Within r2SCAN, a vacant palladium site in Pd2Si (palladium silicide) (P-62m) (remark: not checked against measurements; the crystal distorts easily, so it may depend on the cell) is found to have a ΔV_m (c axis) of 4.0 Å³.

Substitutional Si on the Mo sublattice paired with a single Mo vacancy in MoSi2 (molybdenum disilicide) (I4/mmm) was studied in r2SCAN (remark: not checked against measurements; a lower path may exist), where its migration volume in the basal plane equals 8.7 Å³, its Vineyard attempt frequency in the basal plane equals 68 THz and its absolute value of the imaginary vibrational frequency at the transition state for diffusion within the basal plane equals 2.8 THz.